Computed values

reaction CH₃CH(CH₃)NC(CH₃)N* + O* → CH₃C(CH₃)NC(CH₃)N* + OH* on the Cu(111) surface
functional: rev-vdW-DF2
remark: not checked against measurements
reaction energy at infinite separation of the adsorbed species: -0.13 eV

reaction SiClI* → SiCl* + I* on Ru/Si-terminated CsCl-type RuSi(110)
functional: r2SCAN+rVV10//rev-vdW-DF2
remark: not checked against measurements
reaction energy at infinite separation of the adsorbed species: -0.45 eV

amorphous TiO2 with 4.1 OH per nm², reaction O-H* + HfCl4 → O-HfCl3* + HCl at a full inhibitor layer of ethanol (bound by EtOH + OH* → C2H5O* + H2O; 4.1 per nm²), less one molecule per cell,, 1.46 nm² cell
functional: rev-vdW-DF2//r2SCAN+rVV10
remark: not checked against measurements; one patch of a glass that a learned potential made
reaction energy to the fully separated products, referenced to the separated reactants: -0.41 eV

the reaction Ti(CH3NCH2)(N(CH3)2)3* → Ti(N(CH3)2)3* + CH3NCH2* on Si-terminated C54-TiSi2(111)
functional: RPBE//rev-vdW-DF2
remark: this method puts whole depositions too far uphill
reaction energy at infinite separation of the adsorbed species: -0.48 eV

decomposition of surface-bound CH₃C(CH)C(CH₂)CH₃ to surface-bound CH₃C(C)C(CH₂)CH₃ and hydrogen adatom on Ru(10-15)
functional: r2SCAN+rVV10//rev-vdW-DF2
remark: not checked against measurements
reaction energy at infinite separation of the adsorbed species: -0.87 eV

reaction Ti(N(CH3)2)2(Cp)* → Ti(N(CH3)2)(Cp)* + N(CH3)2* on Si-terminated TiSi(210) (axes b < c < a)
functional: rev-vdW-DF2
remark: this method puts whole depositions too far uphill
reaction energy at infinite separation of the adsorbed species: -0.16 eV

(010) surface of fluorinated β-Ga₂O₃, 11.6 F atoms/nm², ligand transfer F* + Sn(acac)2 → acac* + SnF(acac), which hands acac to a top Ga atom (originally bonded to 3 F and 2 O), 1.37 nm² surface cell
functional: HSE06-D3(BJ)//r2SCAN+rVV10
remark: not checked against measurements; the surface is metastable, as it has a lower form
energy of the separated products relative to the separated reactants: -1.14 eV
overall reaction energy for the lowest-energy surface structure found, separated reactants to separated products: -1.31 eV

silicon-rich hydrogenated amorphous silicon nitride (SiN:H) with 13% H (modelled as Si52N56H16), reaction Si-H + HF → Si-F + H2 of one molecule with one Si-H bond, mean over 3 typical bonds
functional: rev-vdW-DF2 on r2SCAN+rVV10 geometries
remark: the same calculation in r2SCAN+rVV10 missed its lab check on reaction energies; the glass is a bond-switching model
ΔE_rxn (vs. free molecule + empty glass, by-product removed to the gas phase, negative = favourable): -1.27 eV

reaction Mo(acac)* → Mo* + acac* on Mo(321), acac: acetylacetonate
functional: optB88-vdW//rev-vdW-DF2
remark: this method puts whole depositions too far uphill
reaction energy at infinite separation of the adsorbed species: -0.02 eV

silicon (100)-(2×1) with a single chlorine on each dimer atom, etch step (*Ge)2(*SiCl)SiCl + Cl(g) → (*Ge)2SiCl2 + *SiCl• (Cl• breaking the Si-Si dimer bond; Ge in place of two of the site's Si neighbours), 1.18 nm² surface cell
functional: r2SCAN+rVV10
remark: not checked against measurements; other bonds change too; without the halogen atom's spin-orbit coupling
ΔE from the separated reactants to the product: -1.60 eV

surface step NH₃* + Br* ⟶ NH₂* + HBr* on tetragonal MoSi₂(112) terminated by Si
functional: r2SCAN+rVV10//rev-vdW-DF2
remark: not checked against measurements
reaction energy at infinite separation of the adsorbed species: 1.34 eV

the reaction CH2CH* → C2H2* + H* on Al-terminated Al3Ti(110)
functional: r2SCAN+rVV10//rev-vdW-DF2
remark: not checked against measurements
reaction energy at infinite separation of the adsorbed species: -0.04 eV

clean W(110), reaction [C5H14NSi]* + AlCl3 → Cl* + [C5H14NSi]AlCl2* at a full inhibitor layer of (dimethylamino)trimethylsilane (bound by SiMe3(NMe2) → SiC5H14N* + ½ H2; 2.0 per nm²), 1.48 nm² supercell
functional: rev-vdW-DF2//r2SCAN+rVV10
remark: not checked against measurements; other bonds change too
reaction energy from the separated reactants to the adsorbed products: -1.98 eV

the reaction CH3NH* → CH3N* + H* on Co/Si-terminated CoSi2(110)
functional: r2SCAN+rVV10//rev-vdW-DF2
remark: not checked against measurements
reaction energy at infinite separation of the adsorbed species: 0.04 eV

methylated a-SiO₂ (SiOCH model) with 2.8 Si-CH₃ and 1.4 OH per nm², reaction O-H* + SiMe3Cl → O-SiMe3* + HCl (SiMe3Cl = chlorotrimethylsilane), 1.45 nm² supercell
functional: r2SCAN+rVV10
remark: not checked against measurements; one patch of a glass that a learned potential made; the slab may have a lower form
reaction energy from the separated reactants to the adsorbed products: -0.63 eV
reaction energy to the fully separated products, referenced to the separated reactants: -0.28 eV
gaseous product desorption energy: 0.35 eV

OH-terminated amorphous HfO₂ (6.7 OH nm⁻²), reaction O-H* + MoCl5 → O-MoCl4* + HCl at a full inhibitor layer of ethanol (bound by EtOH + OH* → C2H5O* + H2O; 5.9 per nm²), 1.19 nm² supercell
functional: r2SCAN+rVV10
remark: not checked against measurements; one patch of a glass that a learned potential made
reaction energy to the fully separated products, referenced to the separated reactants: -0.45 eV

reaction Rh(Me-amd)(CO)2* → Rh(CO)2* + Me-amd* on Rh(111), Me-amd: N,N'-dimethylacetamidinate
functional: optB88-vdW//rev-vdW-DF2
remark: this method puts whole depositions too far uphill
reaction energy at infinite separation of the adsorbed species: -0.09 eV

beta-Si₃N₄ (0001) surface, 6.0 NH₂/nm² + 6.0 NH/nm², reaction N-H* + N-SiH(NMe2)2* → (N)2SiH(NMe2)* + HNMe2 (later ligand exchange; following N-H* + SiH(NMe2)3 → N-SiH(NMe2)2* + HNMe2; the grafted Si is bonded to one NH of the surface), 1.50 nm² surface cell
functional: r2SCAN+rVV10
remark: not checked against measurements
reaction energy to the separated products at the best site found: 0.93 eV

Ta(110) with a terrace Cl coverage of 3.3 nm⁻², etch step *TaO + *Cl → TaOCl(g) (the Ta is an adatom, and takes Cl from the terrace), 1.23 nm² surface cell
functional: r2SCAN+rVV10
remark: not checked against measurements; the open-shell product is less sure
energy of reaction with the products at infinite separation: 6.10 eV
energy change on desorption of the gaseous product: 5.78 eV
energy to desorb the gaseous product from its lowest-energy adsorbed form found: 6.21 eV

otherwise H-covered Si(001)-2×1, with one P atom in the nearest like top site that isn't bonded to the site, reaction Cl* + H* → HCl(g) (recombinative desorption) at the two atoms of one dimer (Si-Cl and Si-H), no H on P, 2.36 nm² cell
functional: RPBE//r2SCAN+rVV10
remark: not checked against measurements; a bare dimer is flat rather than buckled in some state
overall reaction energy, products separated: 2.49 eV
E_rxn, adsorbed final state, no desorption: 2.65 eV
ΔE_des of the gaseous product: -0.17 eV

amorphous SiC:H dielectric whose H atomic fraction is 42% (represented by Si₄₀C₄₄H₆₀), reaction Si-H + H2 → Si-H + H2 of one molecule with one Si-H bond, lowest among the bonds of this kind examined
functional: r2SCAN on r2SCAN+rVV10 geometries
remark: the same calculation in r2SCAN+rVV10 missed its lab check on reaction energies; the glass is a bond-switching model; an exchange, so it measures only a rearrangement of the glass
ΔE_rxn (vs. free molecule + empty glass, by-product removed to the gas phase, negative = favourable): 0.00 eV

OH-covered wurtzite CoO(0001) (5.7 bridging OH/nm²) as a model for the native oxide on Co, reaction Hf(OiPr)4 → Hf(OiPr)3* + OiPr* (Hf(OiPr)4 = tetraisopropoxohafnium), 1.40 nm² supercell
functional: r2SCAN+rVV10
remark: not checked against measurements
reaction energy from the separated reactants to the adsorbed products: -2.51 eV

otherwise H-saturated Si(001)(2×1), reaction SiH3* → SiH* + H2(g) (elimination from an adsorbed fragment; the group's H leaves with one of its own H atoms) at the two atoms of one dimer (Ge-SiH3 and Ge-H), 2.36 nm² surface cell
functional: ωB97M-V//r2SCAN+rVV10
remark: not checked against measurements; other bonds change too
overall reaction energy, products separated: 2.14 eV
E_rxn, adsorbed final state, no desorption: 2.04 eV
ΔE_des of the gaseous product: 0.09 eV

amorphous Si₂N₂O surface terminated with 1.7 NH₂, 3.4 OH and 3.4 NH groups per nm², reaction O-H* + Ge2H6 → O-GeH3* + GeH4, 1.18 nm² supercell
functional: HSE06-D3(BJ)//r2SCAN+rVV10
remark: not checked against measurements; its edge-sharing tetrahedra may be unusually reactive; one patch of a glass that a learned potential made; the slab has a lower form
reaction energy from the separated reactants to the adsorbed products: -0.38 eV
reaction energy to the fully separated products, referenced to the separated reactants: -0.04 eV
gaseous product desorption energy: 0.34 eV

reaction AlCpCl2* → AlCl2* + (Cp)* on Al/Sc-terminated Al3Sc(111)
functional: r2SCAN+rVV10//rev-vdW-DF2
remark: this method puts whole depositions too far uphill
reaction energy at infinite separation of the adsorbed species: -0.68 eV

IrCl(CO)* → Ir(CO)* + Cl* step on the Si-terminated IrSi(011) slab (axes b < a < c)
functional: RPBE//rev-vdW-DF2
remark: this method puts whole depositions too far uphill
reaction energy at infinite separation of the adsorbed species: -0.49 eV

decomposition of surface-bound HCOOH to surface-bound COOH and hydrogen adatom on Ir(111)
functional: r2SCAN+rVV10//rev-vdW-DF2
remark: not checked against measurements
reaction energy at infinite separation of the adsorbed species: -0.87 eV

clean TiN(100), reaction MoOCl4 → MoOCl3* + Cl* at a full inhibitor layer of pyridine (bound by pyridine → C5H4N* + ½ H2; 4.5 per nm²), 1.78 nm² supercell
functional: optB88-vdW//r2SCAN+rVV10
remark: not checked against measurements; a product has no bond to the surface, and might desorb; its electronic state is in doubt
reaction energy from the separated reactants to the adsorbed products: -2.35 eV

reaction Co(acac)3* + H* → Co(acac)2* + Hacac* on Co/Si-terminated CoSi(100), Hacac: acetylacetone (enol), acac: acetylacetonate
functional: r2SCAN+rVV10//rev-vdW-DF2
remark: this method puts whole depositions too far uphill; the slab's lower magnetic state isn't used
reaction energy at infinite separation of the adsorbed species: -1.13 eV

Si₂₈B₆P₄O₇₅ model of BPSG with three B and two P for every 14 Si, reaction P=O + NH3 → P(NH2)-OH of one molecule with one P=O bond, site-averaged over 3 representative bonds
functional: r2SCAN+rVV10
remark: this method missed its lab check on reaction energies; the glass is a bond-switching model
energy of the product minus that of the free molecule plus the empty glass: 0.63 eV

reaction Mo((CH3)3CNH)((CH3)3CN)(NH3)* → Mo((CH3)3CNH2)((CH3)3CN)(NH2)* on Mo/N-terminated β-Mo2N(001)
functional: r2SCAN+rVV10//rev-vdW-DF2
remark: this method puts whole depositions too far uphill; the program warned about an electronic state
reaction energy at infinite separation of the adsorbed species: -0.03 eV

H atom transfer from adsorbed CH₂CHCHC to the Al-terminated θ-CuAl₂(001) surface, leaving CHCHCHC*
functional: RPBE//rev-vdW-DF2
remark: not checked against measurements
reaction energy at infinite separation of the adsorbed species: 0.85 eV